A top Al atom (originally bonded to 4 F and 2 O) carrying 1 hfac (the surface has 1 F fewer) on amorphous AlOF (reconstructed surface, 1.39 nm² cell) was studied in r²SCAN+rVV10 (remark: a state may be metastable; one site of one small amorphous model), where its Bader partial charge on the aluminum atom equals 2.62 e, its total Bader charge of the ligands equals -0.89 e, its outward atomic displacement of Al equals -0.04 angstrom, its shortest bond length between the Al atom and the surface equals 1.77 angstrom and its number of surface atoms still bonded to the Al atom equals 4.

cyclo[CH₂CHCHCH₂CHCHCHCH]* + O* → cyclo[CH₂CHCHCHCHCHCHCH]* + OH* on Cu(111) was studied in harmonic transition-state theory on rev-vdW-DF2 (remark: this method missed its lab check on barriers), where its log10 of the forward rate constant in site⁻¹ s⁻¹ at 200 °C and unit coverages equals 10.9, its log10 of the forward rate constant in site⁻¹ s⁻¹ at 300 °C and unit coverages equals 11.3, its log10 of the forward rate constant in site⁻¹ s⁻¹ at 400 °C and unit coverages equals 11.6 and its log10 of the site-normalized backward rate constant in s⁻¹ at unit coverages, 300 °C equals 4.4.

The reaction SiH4(g) → SiH3* + H* (dissociative adsorption) at the two atoms of one dimer (bare Si and bare Si) on clean Si₀.₂₅Ge₀.₇₅(001)-(2×1) (2.51 nm² supercell) was studied in HSE06-D3(BJ)//r²SCAN+rVV10 (remark: r2SCAN+rVV10 missed its lab check on barriers; one random arrangement of the alloy), where its activation barrier relative to the adsorbed state equals 0.25 eV, its saddle-point energy relative to the separated reactants equals -0.17 eV, its activation energy of the reverse reaction equals 2.08 eV and its overall reaction barrier, maximum energy rise from any state to a subsequent state equals 0.25 eV.

Within B3LYP-D4/C-PCM with no outer waters, the [La(NH₂OH)(H₂O)₇]3+ cation in aqueous media (dodecahedral, singlet, ligand bound by 1 O on N, protonated at amine N; ligand, in any protonation state: hydroxylamine) is found to have a highest harmonic vibrational frequency of 3842 cm⁻¹.

Within transition-state theory on r²SCAN+rVV10, TiCl4 adsorbed on a full inhibitor layer of aniline (bound by aniline → C6H6N* + ½ H2; 1.9 per nm²) on clean Ru(0001) (surface cell area 1.57 nm²) (remark: not checked against measurements; with estimated vibrations) is found to have an activation energy of non-dissociative desorption at 250 °C (Arrhenius) of 2.74 eV, a log10(A_des / s⁻¹) for molecular desorption at 250 °C of 17.5, a log10 of the rate coefficient for molecular desorption in s⁻¹ at 150 °C of -15.1, a log10 of the rate coefficient for molecular desorption in s⁻¹ at 250 °C of -8.8 and a log10 of the rate coefficient for molecular desorption in s⁻¹ at 350 °C of -4.6.

Within rev-vdW-DF2, the reaction Ni(Me-amd)2* + H* → Ni(Me-amd)* + HMe-amd* on Al/Ni-terminated NiAl(110) (HMe-amd: N,N'-dimethylacetamidine, Me-amd: N,N'-dimethylacetamidinate) (remark: this method puts whole depositions too far uphill) is found to have a reaction energy relative to isolated adsorbed species, without coadsorbate interactions of 0.32 eV.

Within RPBE, the Σ29 (520)[001] symmetric tilt grain boundary in rock-salt TiN (remark: not checked against measurements) is found to have a grain boundary energy of 1.626 J/m2.

a-InGaZnO₄ functionalized with OH at 6.9 groups/nm² was studied in r²SCAN ΔSCF on r²SCAN+rVV10 geometries (remark: its lab check passed, but had no case like this; one small patch, and a learned potential made the glass; the surface is metastable, as it has a lower form; its calibration, in a metal, may not carry over), where its In 3d5/2 binding energy (interior line, about 5 Å deep, referenced to the vacuum level, calibrated to one measured line) equals 448.97 eV, its Ga 2p3/2 binding energy (interior line, about 5 Å deep, referenced to the vacuum level, calibrated to one measured line) equals 1121.72 eV and its Zn 2p3/2 binding energy (interior line, about 5 Å deep, referenced to the vacuum level, calibrated to one measured line) equals 1025.85 eV.

Within rev-vdW-DF2, AlH(iPr-amd) adsorbed on Co(0001) (iPr-amd: N,N'-diisopropylacetamidinate) (remark: some starts fell apart, so it may be short-lived) is found to have a shortest Al–Co bond length between adsorbate and surface of 2.35 angstrom, a shortest C–Co bond length between adsorbate and surface of 2.00 angstrom, a shortest N–Co bond length between adsorbate and surface of 2.02 angstrom, a longest C–C bond in the adsorbed species of 1.54 angstrom, a largest C-N bond length inside the adsorbate of 1.52 angstrom and an adsorbate Al–N bond length of 1.93 angstrom.

the fcc Cu(001) / bcc Mo(001) junction (stack order bottom → top, 8:5 coincidence-lattice match, strained by at most 0.8%, twist angle 18° between consecutive crystals' close-packed rows) was studied in r2SCAN (remark: an idealized interface), where its interface distance d_int between the bottom Cu and top Mo slabs equals 1.17 angstrom and its shortest Cu-Mo nearest-neighbor distance across the Mo-on-Cu interface equals 2.50 angstrom.

Interstitial Cl in Al3Zr in Pm-3m was studied in PBEsol (remark: not checked against measurements), where its ΔEf relative to the most stable Cl site (Al-rich limit set by E_f = 0 for a native defect) equals 3.63 eV, its ΔEf relative to the most stable Cl site (Zr-rich limit set by E_f = 0 for a native defect) equals 2.49 eV and its relative formation energy of Cl (most stable site = 0) at chemical potentials midway between the two limits equals 2.95 eV.

Within r2SCAN, an O atom (bonded to 2 Ga and 1 Zn; to 1 In, 2 Ga and 1 Zn without the defect; 2.57 Å from the defect) at interstitial H (charge +1; as a hydroxyl; nearest metals Zn at 2.3 Å, Zn at 2.6 Å, Zn at 2.6 Å, In at 2.7 Å and In at 2.8 Å) in amorphous In-Ga-Zn oxide (In:Ga:Zn = 1:1:2) (remark: such values missed their lab check; a learned potential made the glass) is found to have an oxygen-17 quadrupolar coupling C_Q of 4.41 MHz and an asymmetry parameter η of the electric field gradient tensor of 0.53.

In2 Li1 Pd1 in No. 225 was studied in RPBE (remark: not checked against measurements), where its product of bulk resistivity and electron mean free path, ρ₀λ, for constant mean free path equals 11.7 ×10⁻¹⁶ Ω m².

NH₂NH adsorbed on the Rh (211) facet was studied in rev-vdW-DF2, where its total net Bader charge summed over the adsorbate atoms equals -0.17 e, its ΔΦ upon adsorption (1 adsorbate per 1.07 nm²) equals -0.89 eV and its highest harmonic wavenumber of the adsorbate equals 3371 cm⁻¹.

Within r²SCAN on r²SCAN+rVV10 geometries, the (10-10)-plane 180° domain wall of wz-Ga₀.₇₅₀La₀.₂₅₀N (zigzag IDB*, single disorder realization, 216 sites) (remark: not checked against measurements; the walls aren't all flat) is found to have a domain wall energy of 95 mJ/m² and an average domain wall migration barrier per unit area for a one-step advance of a flat wall of 401 mJ/m².

Pt6Si5 in P21/m was studied in r²SCAN+rVV10//rev-vdW-DF2 (remark: not checked against measurements), where its ΔfG at T = 200 °C within the harmonic approximation equals -0.710 eV per atom, its ΔfG at T = 300 °C within the harmonic approximation equals -0.711 eV per atom and its ΔfG at T = 400 °C within the harmonic approximation equals -0.712 eV per atom.